{"formula": "TaNi4Be", "sg": "R3m", "xc": "r²SCAN", "net magnetization [μ_B/atom]": 0.0}